Compound, Symmetry, System, Functional, Remark, Result, expt.
monoclinic Ta₆C₅, "C2/m, No. 12", -, r²SCAN+rVV10, -, density of states within about 0.4 eV of the Fermi energy 0.301 states/eV per atom, -
MnCr2TeO8, Cmmm, "neutral O vacancy (next to 1 Cr, 1 Mn and 1 Te), 24-atom cell", DFT-r2SCAN, not the ground state, density of states within about 0.4 eV of the Fermi energy 0.271 states/eV per atom; spin polarization around the Fermi energy 71.21 %; cell spin magnetic moment 17.77 μ_B; largest local spin magnetic moment μ_spin 3.602 μ_B, -
cubic MgZrPdCu, "F4̄3m, No. 216", -, DFT-r2SCAN, -, density of states within about 0.4 eV of the Fermi energy 0.630 states/eV per atom, -
trigonal Hf₃S₄Te₂, "P3m1, No. 156", "Zr_Hf center (site 2 of 3), 1-in-12 replacement", r²SCAN+D3(BJ)-ATM, -, density of states within about 0.4 eV of the Fermi energy 0.198 states/eV per atom, -
tetragonal ScNi₄As₂, "P4₂/mnm, No. 136", "Y_Sc center, 1-in-4 replacement", DFT (LDA), -, density of states within about 0.4 eV of the Fermi energy 0.738 states/eV per atom, -
Ni6SiSb, P4/mmm, "Sn substituting for Si, 1 in 4", rMS-RPBEl, -, density of states within about 0.4 eV of the Fermi energy 0.661 states/eV per atom, -
tetragonal La₂MnIr₃Si₄, "P4̄m2, No. 115", "neutral Vac_Si center (site 2 of 3), supercell size: 30 atoms", DFT-PBEsol, -, density of states within about 0.4 eV of the Fermi energy 0.710 states/eV per atom; spin polarization around the Fermi energy -13.46 %; cell spin magnetic moment 6.611 μ_B; largest local spin magnetic moment μ_spin 2.405 μ_B, -
trigonal K₂IrF₆, "P3̄m1, No. 164", "neutral Hᵢ center, supercell size: 27 atoms", DFT-PBEsol, -, density of states within about 0.4 eV of the Fermi energy 0.544 states/eV per atom; spin polarization around the Fermi energy -42.58 %; cell spin magnetic moment 2 μ_B; largest local spin magnetic moment μ_spin 0.458 μ_B, -
tetragonal Ti₄NbAl₁₁, "P4mm, No. 99", "Ta_Nb center, 1-in-4 replacement", DFT-r2SCAN, -, density of states within about 0.4 eV of the Fermi energy 0.398 states/eV per atom, -
tetragonal TaNbIn, "I4mm, No. 107", -, DFT-PBEsol, -, density of states within about 0.4 eV of the Fermi energy 0.817 states/eV per atom, -
trigonal Nb₂TiSiC₄, "P3m1, No. 156", -, DFT-HSE06, -, density of states within about 0.4 eV of the Fermi energy 0.311 states/eV per atom, -
tetragonal Ba₂RhAgN, "P4/mmm, No. 123", "P_N center, 1-in-6 replacement", DFT-HSE06, -, density of states within about 0.4 eV of the Fermi energy 0.354 states/eV per atom, -
L12 FePd₃, -, -, HSE12s, -, density of states within about 0.4 eV of the Fermi energy 0.395 states/eV per atom; spin polarization around the Fermi energy -32.37 %; largest local spin magnetic moment μ_spin 4.021 μ_B, "ordered moment 2.73 μB (AuCu3 type, for Fe, literature value, atomic order possibly incomplete)"
orthorhombic Y₃ScPd₈Cu₄, "Immm, No. 71", -, DFT-r2SCAN, -, density of states within about 0.4 eV of the Fermi energy 0.292 states/eV per atom; ΔE_mix vs. I4/mmm ScPd₂Cu and I4/mmm YPd₂Cu 3.755 meV/atom, -
monoclinic FeCo₂InN, "P2/m, No. 10", -, DFT-r2SCAN, -, density of states within about 0.4 eV of the Fermi energy 0.457 states/eV per atom; spin polarization around the Fermi energy -56.25 %; largest local spin magnetic moment μ_spin 2.275 μ_B, -
trigonal W₂TiMoS₈, "P3m1, No. 156", "Sb_Mo center, 1-in-4 replacement", r²SCAN+rVV10+SOC, -, density of states within about 0.4 eV of the Fermi energy 0.205 states/eV per atom, -
rhombohedral Zr₄SnS₈, "R3̄m, No. 166", -, DFT-PBEsol, -, density of states within about 0.4 eV of the Fermi energy 0.363 states/eV per atom, -
monoclinic Sc₃NiZn₂, "C2/m, No. 12", "Pt_Ni center, 1-in-4 replacement", HISS, -, density of states within about 0.4 eV of the Fermi energy 0.454 states/eV per atom, -
CoSi, P21/c, "Ir substituting for Co, 1 in 16", r²SCAN+rVV10, -, density of states within about 0.4 eV of the Fermi energy 0.207 states/eV per atom, -
La2Pt5Zn5, Pmmm, -, BEEF-vdW, -, density of states within about 0.4 eV of the Fermi energy 0.479 states/eV per atom, -
trigonal Sc₃RhIn₃Sn₂, "P31m, No. 157", "neutral Rh_In center, supercell size: 27 atoms", DFT-r2SCAN, -, density of states within about 0.4 eV of the Fermi energy 0.388 states/eV per atom, -
Ti2W2AlC3, P-6m2, "Cd substituting for Al (next to 6 Al and 6 W), 12.5% Cd", optPBE-vdW, "doubtful: the cells may differ in a second way, such as a distortion that only some of them made, so their differences needn't come from the stated change", density of states within about 0.4 eV of the Fermi energy 0.470 states/eV per atom, -
monoclinic Zr₃Ta₂C₅, "C2/m, No. 12", "Hf_Ta center, 1-in-6 replacement", HSEsol+SOC, -, density of states within about 0.4 eV of the Fermi energy 0.194 states/eV per atom, -
tungsten diarsenide, C2/m, "bromine dopant on an arsenic site (6-fold site), 8.33% Br", DFT-r2SCAN, -, density of states within about 0.4 eV of the Fermi energy 0.449 states/eV per atom, -